Calculated properties

CrMg₄O₄N in I4/mmm, No. 139; r²SCAN+rVV10; largest atomic moment: 2.41 μB; magnetisation: 0.00 T; lead of parallel spins over the best other order: -141 meV per magnetic atom
GeSi₂O₆ in C2/c, No. 15; r²SCAN+rVV10; calculated least direct gap: 5.55 eV
HgHf₃C₂ in P6₃/mmc, No. 194; r2SCAN; net magnetic moment: 0.00 μB/atom
Cu₅La₆Sb₈ in I-4, No. 82, (1 1 2) facet; r2SCAN; surface energy: 0.92 J/m2